Calculated properties

formula	case	theory	remark	result
low-cristobalite SiO₂ (101) facet terminated by single silanols at 4.9/nm²	C atom (in C4H11NSi; bonded to 2 H and N) of the adsorbed product of the step O-SiMe2(NMe2)* + H → O-SiMe2(NMeCH2)* + H2 (earlier: SiMe2(NMe2)2 binds at O-H and loses NMe2 as HNMe2), areal coverage of 0.61 per square nanometer	PBEsol ΔSCF on r²SCAN+rVV10 geometries	its lab check passed, but had no case like this; the product may have lower forms; about the mean of a spin-split line	C 1s binding energy (referenced to the vacuum level of the adsorbate-free surface, calibrated to one measured line) 290.48 eV
Ru(0001), with a quarter layer of O in hcp hollows (2×2)	C atom (bonded to H, N and 2 C; one of 2 alike) of intact adsorbed SiH3(NiPr2), coverage 0.99 per nm²	PBEsol ΔSCF on r²SCAN+rVV10 geometries	its lab check passed, but had no case like this; at best metastable, as a reacted form is lower; the hole is probably overscreened in this small cell	C 1s binding energy (referenced to the Fermi level, calibrated to one measured line) 285.72 eV